## MoRhSi(111) surface (Pnma, No. 62)
DFT (r2SCAN) results
work function: 4.52 eV

## As2Sn2Te5 (P-3m1, No. 164)
r2SCAN+rVV10 results
elongation of the equilibrium shape: 1
flatness of the equilibrium shape: 1.93
share of the equilibrium shape on its main form of face: 46 %
mean surface energy of the equilibrium shape: 0.27 J/m²
formation energy of a 5 nm particle: -0.029 eV per atom
sphericity of the equilibrium shape: 0.85